Simulation summary

Crystal & System & Functional & Remark & Result \\
\hline
amorphous TiO2 with 4.1 OH per nm², functionalized through O-H* + Ru(cymene)(chd) → O-Ru(cymene)(chd·H)*, chd = cyclohexadiene & reaction Ru(cymene)(chd·H)* + H2 → RuH(cymene)(chd·H)* + H* (with that H on an atom that held the fragment, and then RuC16H24 leaves to the gas), lateral cell area 1.46 nm², under 10 Pa of gas & transition-state theory on HSE06-D3(BJ)//r²SCAN+rVV10 & not checked against measurements; a lower path may exist; one patch of a glass that a learned potential made & base-10 logarithm of the unimolecular rate constant from the adsorbed state in s⁻¹ at 250 °C 0.5 \\
(111) face of TiN with a complete NH adlayer in the bulk-continuation nitrogen sites & reaction N-H* + MoF6 → N-MoF5* + HF, lateral cell area 0.93 nm², under 10 Pa of gas & transition-state theory on optB88-vdW//r²SCAN+rVV10 & r2SCAN+rVV10 missed its lab check on sticking probabilities; crowded by its periodic images; the adsorbed molecule is an ion & Arrhenius activation energy referenced to the adsorbed state at 250 °C 1.70 eV; base-10 logarithm of the unimolecular rate constant from the adsorbed state in s⁻¹ at 250 °C -5.6 \\